1. rock salt Ga0.75Sc0.25N with compensating vacancies on 4.17% of the cation sites and compensating vacancies on 4.17% of the N sites, no applied stress, one SQS realization with cell contents Ga34Sc12N46: r2SCAN+rVV10 (remark: this method missed its lab check) energy relative to the wurtzite phase 353.1 meV per formula unit
2. AlN:Zn,Ti (8.33 and 8.33 cat%, respectively), layered hexagonal structure with the layers fixed flat, no applied stress, one SQS realization with cell contents Al40Zn4Ti4N48: LDA (remark: not checked against measurements) energy relative to the wurtzite phase 137.8 meV per formula unit